Compound, Symmetry, System, Method, Calculated band-gap energy [eV]
orthorhombic intermetallic NbWAlCu, Pmm2, cell parameters taken from NbWIrCu, HSE, 0.00